Simulation summary

gaseous Ru(allyl)Cl(CO)3, name: (allyl)tricarbonylchlororuthenium / ωB97X-D3(BJ) / Hirshfeld charge on Ru: 0.33 e / allyl Hirshfeld charge: -0.03 e / Hirshfeld charge on Cl: -0.35 e / lowest carbonyl ligand Hirshfeld charge q(CO): -0.02 e / most positive stockholder (Hirshfeld) charge on a single carbon monoxide ligand: 0.03 e